DFT results

Task: estimate the r²SCAN result for Sc₆Ru₅Ag (Immm, orthorhombic).
Answer: colour CIELAB (L*) 73, colour CIELAB (a*) 1, colour CIELAB (b*) 6 and colour CIELAB (C*) 7

Q: What does r²SCAN give for MgZn4In (F-43m)?
A: The colour CIELAB (L*) is 96, the colour CIELAB (a*) is 0.00, the colour CIELAB (b*) is 1 and the colour CIELAB (C*) is 1.